HSE run on PuOBr₂ (space group Immm) finished: calculated least direct gap = 2.77 eV
HSE run on Rb3Pm(BO3)2 (space group P-3m1) (remark: 4f levels left out) finished: calculated least direct gap = 4.37 eV
HSE run on Cs2SbBr6Cl (space group Fm-3m) finished: calculated least direct gap = 1.65 eV, calculated band gap with spin-orbit coupling = 0.86 eV, calculated least direct gap with spin-orbit coupling = 1.65 eV
HSE run on C₁₈H₂₂N₄O₈ (space group P1̄) finished: calculated least direct gap = 2.79 eV, calculated band gap with spin-orbit coupling = 2.77 eV
HSE run on Li₃IBr₂ (space group Imm2) finished: calculated least direct gap = 5.35 eV, calculated band gap with spin-orbit coupling = 5.16 eV, calculated least direct gap with spin-orbit coupling = 5.16 eV
HSE run on NaNbCl6 (space group P21/c) finished: calculated least direct gap = 3.39 eV, calculated band gap with spin-orbit coupling = 3.38 eV
HSE run on Ac₂ONBr (space group I4̄m2) finished: calculated least direct gap = 2.66 eV, calculated band gap with spin-orbit coupling = 1.75 eV, calculated least direct gap with spin-orbit coupling = 2.61 eV
HSE run on Cu₃As₄O₆F₆ (space group Cm) finished: calculated least direct gap = 3.46 eV
HSE run on Ca₂CuO₂I₂ (space group I4/mmm) finished: calculated least direct gap = 2.52 eV, calculated band gap with spin-orbit coupling = 2.50 eV
HSE run on Rb₄K₃O₂I₃ (space group Immm) finished: calculated least direct gap = 2.07 eV, calculated band gap with spin-orbit coupling = 2.07 eV, calculated least direct gap with spin-orbit coupling = 2.07 eV
r²SCAN+U run on RaSrCuO3 (space group C2/m) finished: calculated least direct gap = 1.59 eV, calculated band gap with spin-orbit coupling = 1.58 eV
HSE run on GaSnBrCl₄ (space group C2/m) finished: calculated least direct gap = 3.97 eV, calculated band gap with spin-orbit coupling = 3.87 eV, calculated least direct gap with spin-orbit coupling = 3.93 eV
HSE run on VO(S₂O₇)(SO₄) (space group P1̄) finished: calculated least direct gap = 0.83 eV
r²SCAN run on Pr₂TmCuS₅ (space group Cmc2₁) (remark: 4f levels left out) finished: calculated least direct gap = 0.56 eV
r²SCAN+rVV10 run on LaYO2Br2 (space group P4mm) finished: calculated least direct gap = 4.35 eV
HSE run on C₁₂H₆O₄S₂ (space group P2₁/c) finished: calculated least direct gap = 3.14 eV, calculated band gap with spin-orbit coupling = 3.04 eV
HSE run on indium metaphosphate (space group Cc) finished: calculated least direct gap = 6.62 eV, calculated band gap with spin-orbit coupling = 6.62 eV [expt.: InP3O9 (phase not stated): band gap = 5.6 eV]
HSE run on EuNb₂V₂O₁₁ (space group R3̄m) finished: calculated least direct gap = 0.25 eV
HSE run on C₁₃H₆F₅NO₂ (space group P1̄) finished: calculated least direct gap = 3.58 eV, calculated band gap with spin-orbit coupling = 3.56 eV
HSE run on YAu₃F₁₂ (space group R3̄c) finished: calculated least direct gap = 4.30 eV, calculated band gap with spin-orbit coupling = 4.20 eV, calculated least direct gap with spin-orbit coupling = 4.20 eV
HSE run on Pb₂PuCl₈ (space group C2/m) finished: calculated least direct gap = 2.26 eV
r²SCAN+rVV10 run on BaB₂Te₂S₆ (space group P1̄) finished: calculated least direct gap = 0.90 eV, calculated band gap with spin-orbit coupling = 0.83 eV
r²SCAN+rVV10 run on Sr₂CaBi₂ (space group P3̄m1) finished: calculated least direct gap = 0.53 eV, calculated band gap with spin-orbit coupling = 0.36 eV
HSE run on C₁₂H₈MnN₂O₄ (space group C2/c) finished: calculated least direct gap = 3.24 eV